cubic double perovskite Ba2CaO6Os, (111) in-plane biaxial strain of +0.75% by DFT-PBEsol (remark: doubtful) -> shortest Os–neighbor distance in the first coordination shell 1.928 Å, maximum first-shell bond length around osmium 1.928 Å